DFT results

PbZrO3 in P4mm, +3.6% biaxial strain in the (100) plane by PBE (remark: doubtful) -> directionally averaged hole effective mass (harmonic mean) 0.599 m_e
CdI2-type cobaltous bromide, AFM, alternating (0001) planes by LDA -> net magnetization 0.00 Bohr magnetons per atom
ordered In0.75Al0.25P in R3m, (0001) plane strained biaxially by +2% by PBEsol -> mean atomic volume 24.8 Å³/atom
Sn2GeSi in Pmm2, +1% biaxial strain in the (001) plane by r2SCAN+D3(BJ) -> mean atomic volume 27.9 Å³/atom
HfTiNO in R3m by PBEsol -> mean atomic volume 10.5 Å³/atom
Ba5P4 in Pnma, under uniaxial strain of +1.6% in the [001] direction by PBEsol -> calculated bandgap 0.87 eV
AgFeGa4Se8 in C2 by PBE -> shortest Ag–X distance (X in the first shell) 2.633 Å, maximum distance from Ag to its first-shell neighbors 2.642 Å
GdRu12C6 in R-3m by PBE+U -> cell parameter a 9.935 Å, cell length c 8.155 Å
defect chalcopyrite HgAl2Te4 by LDA -> electron band mass 0.25 m_e
LiNbO3-type lithium metatantalate by SevenNet-l3i5+D3(BJ) (machine-learned potential) -> lowest zone-center optical phonon frequency (negative if imaginary) 134.1 1/cm
SnBeSe2 in R-3m by PBE (remark: doubtful) -> bulk elastic modulus 69 GPa
ZrMoN2 in P-6m2 by SCAN -> DOS near E_F (about ±0.2 eV) 0.433 states/eV per atom, ⟨v_F⟩ 2.646 10⁵ m/s